First-principles data

Compound & System & Method & Remark & Result \\
\hline
Zr at the Ir(111)/TiN(111) coincidence interface with Ti-terminated TiN & Γ = 1/1.02 atoms/nm², 16:13 interface supercell, twisted by 13.9°, TiN lattice strained 0.8% and 0.8% & r²SCAN & not checked against measurements; an idealized interface, with no sites tried inside the TiN & E$_{seg}$,min (from a bulk Ir substitutional site, negative if bound) 0.02 eV \\
interfacial Ti in the Ir(111)/N-TaN(0001) coincidence interface (N-terminated TaN, WC structure type) & Γ = 1/1.02 atoms/nm², 16:13 interface supercell, twisted by 13.9°, TaN lattice strained 2.7% and 2.7% & GGA-PBEsol & not checked against measurements; an idealized interface, with no sites tried inside the TaN & E$_{seg}$,min (from a bulk Ir substitutional site, negative if bound) -1.42 eV \\
W at the coincidence interface of Ir(111) with Si-terminated 3C-SiC(111) & substituting on the most open Ir site, one solute atom per 0.77 nm², matched at 4:3 surface cells, rotated by 30°, SiC strained by 1.9% and 1.9% & r²SCAN & not checked against measurements; an idealized interface, with no sites tried inside the SiC & E$_{seg}$ vs. substitutional solute in bulk Ir (E$_{seg}$ < 0: segregation favored) 0.19 eV \\
interfacial Ta in the Ir(111)/SiO$_2$(0001) coincidence interface (crystalline SiO$_2$, α-quartz structure, O-terminated) & Γ = 1/0.83 atoms/nm², 13:4 interface supercell, twisted by 13.9°, SiO$_2$ lattice strained -0.4% and -0.4% & GGA-PBEsol & not checked against measurements; an idealized interface, with no sites tried inside the SiO2; the partner has distorted; may depend strongly on the coverage & E$_{seg}$,min (from a bulk Ir substitutional site, negative if bound) -1.97 eV \\
coherent Ir(111)/Ru(0001) interface doped with Sn & A = 0.77 nm² per solute, coincidence lattice of 1:1 surface meshes, azimuthal rotation 0°, Ru strained by 0.5% and 0.5% & GGA-PBEsol & not checked against measurements; an idealized interface, with no sites tried inside the Ru & E$_{seg}$,min (from a bulk Ir substitutional site, negative if bound) -0.05 eV \\
Mn at the coincidence interface of Ir(111) with N-terminated wurtzite AlN(000-1) & one solute atom per 0.77 nm², matched at 4:3 surface cells, rotated by 30°, AlN strained by 1% and 1% & RPBE & not checked against measurements; an idealized interface, with no sites tried inside the AlN & E$_{seg}$,min (from a bulk Ir substitutional site, negative if bound) -0.37 eV \\
Cr at the Σ5 (310)[001] symmetric tilt grain boundary in fcc Ir & one solute atom per 0.94 nm² & r²SCAN & this method missed its lab check & E$_{seg}$,min (from a bulk Ir substitutional site, negative if bound) -0.10 eV \\